First-principles data

With harmonic transition-state theory on RPBE//rev-vdW-DF2, we obtain for the reaction AlH3(N(CH3)3)* → AlH3* + N(CH3)3* on Al/Ni-terminated NiAl(110) precovered with 2.1 PF3 per nm² (surface cell area 0.94 nm²) (remark: only an estimate, as no saddle converged; may be too fast, as any rise to the separated fragments isn't counted) a base-10 logarithm of the forward reaction rate constant in s⁻¹ at 200 °C of 8.0, a base-10 logarithm of the forward reaction rate constant in s⁻¹ at 300 °C of 9.1, a base-10 logarithm of the forward reaction rate constant in s⁻¹ at 400 °C of 9.8 and a log10 of the reactive sticking probability at 300 °C, assuming no blocking by the layer of -0.6.
Calculations on the reaction C6H6* → cyclo[CCHCHCHCHCH]* + H* on Si-terminated Mo3Si(110) precovered with 17.7 Si per nm² (surface cell area 1.35 nm²) with harmonic transition-state theory on RPBE//rev-vdW-DF2 (remark: the search may have missed a lower arrangement of the layer; the reactant is unbound in this method, so this means little) yield a base-10 logarithm of the forward reaction rate constant in s⁻¹ at 200 °C of 4.0, a base-10 logarithm of the forward reaction rate constant in s⁻¹ at 300 °C of 5.4 and a base-10 logarithm of the forward reaction rate constant in s⁻¹ at 400 °C of 6.4.
With harmonic transition-state theory on rev-vdW-DF2, we obtain for the reaction RuF5* → RuF4* + F* on Al-terminated RuAl(100) precovered with 14.9 H per nm² (1.07 nm² cell) (remark: this method missed its lab check on clean surfaces' barriers; the layer rearranges into a higher form than its reference, and a lower one may exist; may be too fast, as any rise to the separated fragments isn't counted) a base-10 logarithm of the forward reaction rate constant in s⁻¹ at 200 °C of 6.5, a base-10 logarithm of the forward reaction rate constant in s⁻¹ at 300 °C of 7.8 and a base-10 logarithm of the forward reaction rate constant in s⁻¹ at 400 °C of 8.7.
With harmonic transition-state theory on r²SCAN+rVV10//rev-vdW-DF2, we obtain for the reaction SiBr2I2* → SiBr2I* + I* on Si-terminated Mo5Si3(110) (remark: the same calculation in rev-vdW-DF2 missed its lab check on barriers; a much lower path may exist; DFT didn't follow the whole path) a base-10 logarithm of the forward reaction rate constant in s⁻¹ at 200 °C of -5.5, a base-10 logarithm of the forward reaction rate constant in s⁻¹ at 300 °C of -2.3, a base-10 logarithm of the forward reaction rate constant in s⁻¹ at 400 °C of 0.0, a lg(k_rev/s⁻¹) at 300 °C, site-normalised, unit coverages of -5.9 and a log10 of the reaction probability per incident gas molecule at 300 °C of -0.1.
With harmonic transition-state theory on RPBE//rev-vdW-DF2, we obtain for the reaction Ni(CH3NC(CH3)NCH2)(Me-amd)* → Ni(Me-amd)* + CH3NC(CH3)NCH2* on Ni(111) (Me-amd: N,N'-dimethylacetamidinate) (remark: the barrier may be too low, as DFT didn't follow the whole path; DFT didn't follow the whole path) a base-10 logarithm of the forward reaction rate constant in s⁻¹ at 200 °C of 9.3, a base-10 logarithm of the forward reaction rate constant in s⁻¹ at 300 °C of 10.3, a base-10 logarithm of the forward reaction rate constant in s⁻¹ at 400 °C of 11.1 and a lg(k_rev/s⁻¹) at 300 °C, site-normalised, unit coverages of 1.6.
Calculations on the reaction Ir(EtCp)(CO)2* + O* → Ir(EtCp)(CO)* + CO2* on Ir(111) with harmonic transition-state theory on RPBE//rev-vdW-DF2 (remark: an adsorbate's ring lies on the surface, and has nearly left its metal; only an estimate, as no saddle converged) yield a log10 of the forward rate constant in s⁻¹ at 200 °C, per site at unit coverages of 11.3, a log10 of the forward rate constant in s⁻¹ at 300 °C, per site at unit coverages of 11.8 and a log10 of the forward rate constant in s⁻¹ at 400 °C, per site at unit coverages of 12.2.
Calculations on AlCl₃(ad) → AlCl₂(ad) + Cl(ad) on Al/Ir-terminated IrAl(110) precovered with 3.9 × 10¹⁴ Al atoms/cm² (surface cell area 1.02 nm²) with harmonic transition-state theory on optB88-vdW//rev-vdW-DF2 (remark: the same calculation in rev-vdW-DF2 missed its lab check on clean surfaces' barriers; it may split as it lands; may be too fast, as any rise to the separated fragments isn't counted) yield a base-10 logarithm of the forward reaction rate constant in s⁻¹ at 200 °C of 5.5, a base-10 logarithm of the forward reaction rate constant in s⁻¹ at 300 °C of 6.8 and a base-10 logarithm of the forward reaction rate constant in s⁻¹ at 400 °C of 7.7.
With harmonic transition-state theory on RPBE//rev-vdW-DF2, we obtain for the surface reaction SiH₂I₂_ad → SiHI₂_ad + H_ad on Si-terminated TaSi₂(101̄2) in the presence of 15.7 coadsorbed F per nm² (surface cell area 1.53 nm²) (remark: the surface itself rearranges; it may split as it lands; the layer has a lower arrangement that the search missed; the layer rearranges into a lower form than its reference; the search may have missed a lower arrangement of the layer; may include a further rebuilding of the surface; the reactant is unbound in this method, so this means little) a base-10 logarithm of the forward reaction rate constant in s⁻¹ at 200 °C of -4.5, a base-10 logarithm of the forward reaction rate constant in s⁻¹ at 300 °C of -1.6 and a base-10 logarithm of the forward reaction rate constant in s⁻¹ at 400 °C of 0.5.
Calculations on dissociation of adsorbed BH₂OC(CH₃)(CHC(CH₃)(O)) into adsorbed BHOC(CH₃)(CHC(CH₃)(O)) and an adsorbed H atom on the (111) surface of Mo with harmonic transition-state theory on optB88-vdW//rev-vdW-DF2 (remark: the same calculation in rev-vdW-DF2 missed its lab check on barriers; a lower, chelated state may have been missed) yield a base-10 logarithm of the forward reaction rate constant in s⁻¹ at 200 °C of 12.7, a base-10 logarithm of the forward reaction rate constant in s⁻¹ at 300 °C of 12.8 and a base-10 logarithm of the forward reaction rate constant in s⁻¹ at 400 °C of 12.8.
Calculations on the loss of one H atom from adsorbed CH₃C(CH)O to the Pt(111) surface, leaving CH₃C(C)O* and H* with harmonic transition-state theory on optB88-vdW//rev-vdW-DF2 (remark: the same calculation in rev-vdW-DF2 missed its lab check on barriers) yield a base-10 logarithm of the forward reaction rate constant in s⁻¹ at 200 °C of 6.6, a base-10 logarithm of the forward reaction rate constant in s⁻¹ at 300 °C of 7.9, a base-10 logarithm of the forward reaction rate constant in s⁻¹ at 400 °C of 8.9 and a lg(k_rev/s⁻¹) at 300 °C, site-normalised, unit coverages of 4.9.
Calculations on the loss of one H atom from adsorbed CH₃CH₂I to the Co(0001) surface, leaving CH₂CH₂I* and H* with harmonic transition-state theory on RPBE//rev-vdW-DF2 (remark: the path may rise further; only an estimate, as no saddle converged; a reactant or product has no intact minimum; further bonds break past the saddle) yield a base-10 logarithm of the forward reaction rate constant in s⁻¹ at 200 °C of 8.0, a base-10 logarithm of the forward reaction rate constant in s⁻¹ at 300 °C of 8.8, a base-10 logarithm of the forward reaction rate constant in s⁻¹ at 400 °C of 9.3 and a log10 of the reaction probability per incident gas molecule at 300 °C of -6.5.
Calculations on the reaction Si₃H₈* → SiH₃SiH₂* + SiH₃* on Si-terminated C54-TiSi₂(111) precovered with 5.9 I per nm² (surface cell area 1.36 nm²) with harmonic transition-state theory on RPBE//rev-vdW-DF2 (remark: it may split as it lands; the layer has a lower arrangement that the search missed; the layer rearranges into a higher form than its reference, and a lower one may exist; the reactant is unbound in this method, so this means little) yield a base-10 logarithm of the forward reaction rate constant in s⁻¹ at 200 °C of -10.1, a base-10 logarithm of the forward reaction rate constant in s⁻¹ at 300 °C of -6.6 and a base-10 logarithm of the forward reaction rate constant in s⁻¹ at 400 °C of -4.1.